Computed values

According to DFT-r2SCAN, Sr2Pd4AuAs3 in P-4m2 has a Sr 4d projected DOS at the Fermi level (states/eV per Sr atom) of 0.31, a Pd 4d projected DOS at the Fermi level (states/eV per Pd atom) of 0.37, an Au 5d projected DOS at the Fermi level (states/eV per Au atom) of 0.10, an As 4s projected DOS at the Fermi level (states/eV per As atom) of 0.042 and an As 4p projected DOS at the Fermi level (states/eV per As atom) of 0.54.
At the DFT-r2SCAN level, TiNbNi2 in P4/mmm shows an interband imaginary permittivity ε″ at 0.5 eV of 54, an interband imaginary permittivity ε″ at 0.75 eV of 46, an interband imaginary permittivity ε″ at 1 eV of 46, an interband imaginary permittivity ε″ at 1.25 eV of 35, an interband imaginary permittivity ε″ at 1.5 eV of 26 and an interband imaginary permittivity ε″ at 2 eV of 13.
According to DFT-r2SCAN, hexagonal ErCuAl in P-62m has a width of the hyperbolic region of 0.00 eV and a mean imaginary part of the interband dielectric function from 800 to 2500 nm of 32.
At the DFT-r2SCAN level, hexagonal ErPdTl in P-62m shows a Tl 6p orbital occupancy per atom of 2.2 and a normalized first moment of the occupied Tl 6p projected density of states about EF of -2.36 eV.